LaAlSe2 (#31) by optB88-vdW -> directional harmonic mean hole mass ⟨1/m_h*⟩⁻¹ 0.367 m_e
MgHfO3 (#148) by WC (remark: doubtful) -> directional harmonic mean hole mass ⟨1/m_h*⟩⁻¹ 2.105 m_e
YNbS4 (#13) by DFT-PBEsol -> directional harmonic mean hole mass ⟨1/m_h*⟩⁻¹ 0.403 m_e, Voigt–Reuss–Hill shear modulus 26.94 GPa, Hill Young's modulus E_H 72.57 GPa, ν_H 0.347, longitudinal acoustic velocity (polycrystalline average) 5.301 km s⁻¹
CsCa4As3 (#123) by DFT-PBEsol -> directional harmonic mean hole mass ⟨1/m_h*⟩⁻¹ 0.386 m_e, C11 52.13 GPa, C12 13.11 GPa, C13 4.12 GPa, C33 22.30 GPa
Cs2Li2OIBr (#107) by DFT-r2SCAN (remark: doubtful) -> directional harmonic mean hole mass ⟨1/m_h*⟩⁻¹ 1.989 m_e
Cs2BaSrF6 (#225) by WC (remark: doubtful) -> directional harmonic mean hole mass ⟨1/m_h*⟩⁻¹ 1.433 m_e
Cs2ZnI3Cl (#71) by r2SCAN+D4 -> directional harmonic mean hole mass ⟨1/m_h*⟩⁻¹ 4.172 m_e
Li2CaOSe (#123) by r2SCAN+D4 -> directional harmonic mean hole mass ⟨1/m_h*⟩⁻¹ 0.708 m_e
Zn2SiO4 (P-3m1) by DFT-PBEsol -> directional harmonic mean hole mass ⟨1/m_h*⟩⁻¹ 1.287 m_e, Voigt–Reuss–Hill shear modulus 32.93 GPa, Hill Young's modulus E_H 91.53 GPa, C11 156.6 GPa, C12 126.3 GPa
Au2MgSiO4 (C2/m) by DFT-PBEsol (remark: doubtful: the gap is so narrow that the bands may be inverted) -> directional harmonic mean hole mass ⟨1/m_h*⟩⁻¹ 0.431 m_e
PbCaF4 (I41/amd) by r2SCAN+rVV10+SOC -> directional harmonic mean hole mass ⟨1/m_h*⟩⁻¹ 2.907 m_e
PbHg2TeSSe (#4) by WC -> directional harmonic mean hole mass ⟨1/m_h*⟩⁻¹ 1.142 m_e